First-principles data

With GGA-PBEsol, we obtain for LuTeH [P-6m2] (remark: doubtful) a conduction-band effective mass of 0.28 m0.